compound; space group; system; functional; remark; result
intermediate of the gas-phase reaction Hf(CH3O)(MeCp)2(CH3) + HOSiH2OSiH2OH → Hf(OSiH2OSiH2OH)(CH3O)(MeCp)(CH3) + MeCpH; -; "singlet, whose only reacting bonds are the old H-O and the new H-C; path: direct proton transfer from the second OH; second reactant: a molecular model of a pair of neighbouring silanols; surface modeled: silica; MeCpH: 1-methylcyclopentadiene"; ωB97M-V//ωB97X-D3(BJ); not checked against measurements; enthalpy at 298 K relative to the separated reactants -65.2 kJ/mol
Nb self-diffusion in bulk bcc Nb; -; -; r2SCAN; this method missed its lab check; activation energy including any defect formation 3.22 eV
ditungsten nitride; I41/amd, no. 141; nickel dopant on a nitrogen site (Ni(N)); optB86b-vdW on r²SCAN geometries; "not checked against measurements; the host's order may not be its lowest"; solution energy (against bulk Ni and N2) 3.92 eV
initially clean Rh(111) after adsorption of 5.4 S atoms per nm²; -; reaction H2S(g) → S(surface) + H2(g), 0.75 nm^2 surface supercell; RPBE//r²SCAN+rVV10; "r2SCAN+rVV10 missed its lab check; r2SCAN+rVV10's magnetism here may be an artefact"; mean reaction energy (from zero up to this coverage) -1.69 eV
monoclinic hafnium oxide; -; complex formed by a vacancy on the oxygen sublattice and a calcium dopant on a hafnium site (V(O)–Ca(Hf)), O site, CN = 3 (Hf), d_avg = 2.08 Å, M = 1 μB (q = +1), 0 μB (q = 0); HISS + one-dimensional multiphonon theory with HSE06 coupling; "one charge is never the lowest (negative U); the host also self-traps holes; from an extrapolated curve; near or past the s-wave limit, so it only shows fast capture; such values missed their lab check badly, and real capture can be far faster"; direct multiphonon capture cross-section at 300 K (hole capture at charge 0) 3.1e-14 cm²
beta-gallium oxide; C2/m, no. 12; complex formed by a tin dopant on a gallium site and a calcium dopant on a gallium site (Sn(Ga)–Ca(Ga)), most stable configuration of each charge state; HSEsol; "the supercell may bias an open shell's anisotropy; not checked against measurements"; "slope of the formation energy with tensile biaxial strain in the (001) plane (charge +1, Fermi level at the valence band top) -282 meV/%; slope of the formation energy with tensile strain under uniaxial stress along [100] (charge +1, Fermi level at the valence band top) -40 meV/%"
a 4-atom Au cluster on monolayer MoSe2; -; unreacted with the surface; HSE06+D3(BJ)//r²SCAN+rVV10; "the same calculation in r2SCAN+rVV10 missed its lab check; the flat form isn't level"; energy of the heaped or upright form less the flat-lying form -0.77 eV
the reaction Cu(cyclo[CH2CH2CHCHCH2CHCHCH])* → Cu* + cyclo[CH2CH2CHCHCH2CHCHCH]* on Al/Cu-terminated θ-CuAl2(101); -; -; harmonic transition-state theory on r²SCAN+rVV10//rev-vdW-DF2; "the same calculation in rev-vdW-DF2 missed its lab check on barriers; the saddle has no imaginary mode on a rigid slab; the surface itself rearranges"; "log10 of the forward rate constant in s⁻¹ (200 °C) 7.7; log10 of the forward rate constant in s⁻¹ (300 °C) 8.4; log10 of the forward rate constant in s⁻¹ (400 °C) 8.9; log10 of the backward rate constant in s⁻¹ (300 °C, per site at unit coverages) 9.0"